Task: estimate the DFT (PBEsol) result for monoclinic HfZrMo₂C₄ in C2/m (biaxial ε_∥ = -1.6%, (001) plane).
Answer: volume 11 Å³ per atom

Task: estimate the vdW-DF-C09 result for orthorhombic CuIn in Imma.
Answer: volume 17 Å³ per atom

Task: estimate the r2SCAN+rVV10 result for tetragonal CdSn₃O₄ in P4mm.
Answer: volume 17 Å³ per atom

Task: estimate the Stillinger-Weber (force field) result for Cd4SSe2Te in Pmm2 (-2% uniaxial strain along [010]).
Answer: volume 28 Å³ per atom